Computed values

We ran r²SCAN+rVV10 on PbGeTeO6 in #149 and found that its magnetic moment is 0.0 μB/atom.

When Rb3CrO4 in I-42m is calculated with DFT-PBE, the magnetic moment is 0.1 μB/atom.

When Pd2RuZr6 in #140 is calculated with DFT-r2SCAN, the magnetic moment is 0.0 μB/atom.

When Ni2SeBr2 in P-3m1 is calculated with r²SCAN+rVV10, the magnetic moment is 0.0 μB/atom.

When PdFeOCl3 in #6 is calculated with r²SCAN+U+rVV10, the magnetic moment is 0.0 μB/atom.

We ran DFT-r2SCAN on CsCa2Br5 in I4/mcm and found that its magnetic moment is 0.0 μB/atom.

We ran DFT-r2SCAN on Sc4Rh7Si6 in Im-3m and found that its magnetic moment is 0.0 μB/atom.

We ran DFT-r2SCAN on Cd2Ni6Y11 in #8 and found that its magnetic moment is 0.0 μB/atom.

We ran DFT-r2SCAN on AlNi6Ti in #187 and found that its magnetic moment is 0.0 μB/atom.

When KCs2As in #194 is calculated with r²SCAN+rVV10, the magnetic moment is 0.0 μB/atom.

We ran r²SCAN+D4 on Nb3LiTe6 in #164 and found that its magnetic moment is 0.0 μB/atom.

We ran r²SCAN+rVV10 on Ba2ZnAs2 in Ibam and found that its magnetic moment is 0.0 μB/atom.